GaMgPdPt (space group No. 216); r2SCAN; position of the reflectivity dip: 430 nm; reflectivity at the dip wavelength: 30 %
GaRu2Sc (space group No. 123); r2SCAN; position of the reflectivity dip: 560 nm; reflectivity at the dip wavelength: 42 %